Simulation summary

We ran r²SCAN on Ti on Hf's site next to interstitial H in HfO2 [Pca21] (charge +1, C1 symmetry, local vibrational mode: the 2nd highest of 3, a bend or wag of H across its bond to O) and found that its change in harmonic vibrational frequency on ¹⁸O labelling of one ¹⁶O lying 0.98 Å from the H of the defect is -2.5 cm⁻¹. When C on Al's site next to Mg on Al's site in α-Al2O3 [R-3c] (charge -1, C1 symmetry, local vibrational mode: the 2nd highest of 2) is calculated with r²SCAN (remark: its lab check passed, but had no case like this), the Δω_harm (¹²C→¹³C at defect C) is -27.2 cm⁻¹. When the vacancy-H pair (V_Ge–H_i) in alpha-quartz germanium oxide (charge 0, C1 symmetry, local vibrational mode: the 4th highest of 4, mostly of atoms other than the defect's H and O, in a phonon gap) is calculated with r²SCAN (remark: its lab check passed, but had no case like this), the harmonic ¹⁶O → ¹⁸O isotope shift for the defect O atom is -0.6 cm⁻¹. When P on Si's site next to a vacancy of Si in 3C-SiC [F-43m] (3C polytype, charge -1, Cs symmetry, local vibrational mode: the 3rd highest of 3, mostly of atoms other than the defect's P, in a phonon gap) is calculated with r²SCAN (remark: its lab check passed, but had no case like this), the harmonic wavenumber shift on replacing ¹²C with ¹³C at a neighboring site 1.85 Å from the defect P atom is -17.6 cm⁻¹.